When In2SiO (space group I-42d) is calculated with HSE06, the electronic DOS in a window of about ±0.2 eV centered on the Fermi energy is 0.064 states/eV per atom, the polycrystalline shear modulus in the Voigt-Reuss-Hill approximation is 22.69 GPa, the Young's modulus (Voigt–Reuss–Hill average) is 61.85 GPa, the C11 is 84.49 GPa, the C12 is 70.75 GPa and the C13 is 64.52 GPa.

We ran vdW-DF2 on NbF2Cl2 (space group P2/c) (at 4.5 GPa) and found that its electronic DOS in a window of about ±0.2 eV centered on the Fermi energy is 1.123 states/eV per atom.

We ran r2SCAN on CuAsSe (space group P-3m1) and found that its electronic DOS in a window of about ±0.2 eV centered on the Fermi energy is 0.282 states/eV per atom, its Drude ħω_p (rms average over x, y and z) is 3.176 eV, its Drude plasma frequency for light polarized in the basal plane is 3.215 eV, its ħω_p,c is 3.097 eV, its directionally averaged resistivity–mean free path product is 27.77 10⁻¹⁶ Ω m² and its resistivity–mean free path product in the basal plane is 26.77 10⁻¹⁶ Ω m².

When Hf3TiIn (space group Imm2) (+3% uniaxial strain along [100], other dimensions held) is calculated with N12, the electronic DOS in a window of about ±0.2 eV centered on the Fermi energy is 1.303 states/eV per atom, the E(ε) − E(0) is 8.297 meV per atom and the stress along the uniaxial loading direction (positive for tension) is 4.553 GPa.

We ran LDA on Zr6CuGa (space group Pm-3) and found that its electronic DOS in a window of about ±0.2 eV centered on the Fermi energy is 0.908 states/eV per atom.

We ran MS-PBEl on TiTaNb2 (space group Pmmm) (in the unit cell of TiTaW2) and found that its electronic DOS in a window of about ±0.2 eV centered on the Fermi energy is 1.444 states/eV per atom and its mean magnitude of the group velocity on the Fermi surface is 4.456 10⁵ m/s.

When Ca4AlAs (space group P4/mmm) is calculated with r2SCAN+D3(BJ), the electronic DOS in a window of about ±0.2 eV centered on the Fermi energy is 0.402 states/eV per atom.

When CuAl (space group P4_2/mmc) is calculated with optPBE-vdW (remark: doubtful), the electronic DOS in a window of about ±0.2 eV centered on the Fermi energy is 0.283 states/eV per atom.

We ran BLYP on MnFe2Co3 (space group P4/mmm) ((110) plane strained biaxially by +1.2%) and found that its electronic DOS in a window of about ±0.2 eV centered on the Fermi energy is 0.444 states/eV per atom, its spin polarization near EF is -10.91 % and its highest spin moment of any atom is 3.197 μ_B.

When hcp Ba (space group P63/mmc) (started as hcp) is calculated with HSE06, the electronic DOS in a window of about ±0.2 eV centered on the Fermi energy is 1.135 states/eV per atom.

We ran LDA on Ti2HfNi (space group P4/mmm) and found that its electronic DOS in a window of about ±0.2 eV centered on the Fermi energy is 0.954 states/eV per atom and its mean magnitude of the group velocity on the Fermi surface is 2.721 10⁵ m/s.

We ran OFR2 on W2Pt3 (space group I4/mmm) (in the unit cell of Cr2Pt3) and found that its electronic DOS in a window of about ±0.2 eV centered on the Fermi energy is 0.736 states/eV per atom.

When W2Ru3Ag3 (space group Amm2) (in the unit cell of W2Ru3Ir3) is calculated with PBEsol, the electronic DOS in a window of about ±0.2 eV centered on the Fermi energy is 0.619 states/eV per atom.

When LuY2Cu (space group P4/mmm) is calculated with LDA, the electronic DOS in a window of about ±0.2 eV centered on the Fermi energy is 1.307 states/eV per atom and the mean magnitude of the group velocity on the Fermi surface is 2.839 10⁵ m/s.

We ran PBEsol on CaAg2InS4 (space group I-42m) and found that its electronic DOS in a window of about ±0.2 eV centered on the Fermi energy is 0.153 states/eV per atom, its polycrystalline shear modulus in the Voigt-Reuss-Hill approximation is 15.60 GPa, its Young's modulus (Voigt–Reuss–Hill average) is 43.04 GPa, its C11 is 127.9 GPa, its C12 is 73.65 GPa and its C13 is 23.28 GPa.

When FePbF6 (space group Fm-3m) is calculated with PBEsol+SOC, the electronic DOS in a window of about ±0.2 eV centered on the Fermi energy is 0.177 states/eV per atom, the highest spin moment of any atom is 3.760 μ_B and the highest atom-resolved orbital moment mL in absolute value is 0.017 μ_B.

When IrAgCu3 (space group Cm) ((001) plane strained biaxially by +1.2%) is calculated with r2SCAN, the electronic DOS in a window of about ±0.2 eV centered on the Fermi energy is 0.524 states/eV per atom, the E(ε) − E(0) is 4.311 meV per atom and the direction-averaged in-plane stress σip (positive for tension) is 4.104 GPa.

When TiCu2Sb (space group P4/mmm) is calculated with MS-B86bl, the electronic DOS in a window of about ±0.2 eV centered on the Fermi energy is 0.433 states/eV per atom and the mean magnitude of the group velocity on the Fermi surface is 4.735 10⁵ m/s.

When Ni2C (space group P-62m) (in the unit cell of Ni2B) is calculated with N12, the electronic DOS in a window of about ±0.2 eV centered on the Fermi energy is 0.406 states/eV per atom.

When PtPdSi4 (space group P4/mmm) (external pressure of 15 GPa) is calculated with HSE06, the electronic DOS in a window of about ±0.2 eV centered on the Fermi energy is 0.160 states/eV per atom.

We ran LDA on MgSc2Ga (space group P4/mmm) and found that its electronic DOS in a window of about ±0.2 eV centered on the Fermi energy is 0.827 states/eV per atom and its mean magnitude of the group velocity on the Fermi surface is 2.842 10⁵ m/s.

When La4Zn3Ga (space group R-3m) is calculated with r2SCAN+SOC, the electronic DOS in a window of about ±0.2 eV centered on the Fermi energy is 1.060 states/eV per atom.

We ran SCAN+rVV10 on BaIn2Sb (space group P4mm) and found that its electronic DOS in a window of about ±0.2 eV centered on the Fermi energy is 0.247 states/eV per atom and its mean magnitude of the group velocity on the Fermi surface is 6.337 10⁵ m/s.

We ran r2SCAN on YNiSi2 (space group Amm2) and found that its electronic DOS in a window of about ±0.2 eV centered on the Fermi energy is 0.458 states/eV per atom and its mean magnitude of the group velocity on the Fermi surface is 3.701 10⁵ m/s.